First-principles data

Formula, Symmetry, System, Functional, Calculated energy gap [eV]
MnBiO4, I41/amd, spins up-down-up-down, HSE06, 1.60